Simulation summary

Formula	Space group	Case	Method	Workfunction [eV]
(100) AlIn2Sb3 surface	No. 59	slab thickness = 10.0 Å	GGA-PBEsol	4.25
(100) Ag2Se8Sn3 surface	No. 12	slab thickness = 12.5 Å	GGA-PBEsol	5.61
IrRhZnGa	F-43m	(110) surface, 6.3 Å film	GGA-PBEsol	4.94
Cr3Te8Ti	No. 166	isolated sheet, layer number N = 1	rev-vdW-DF2	5.20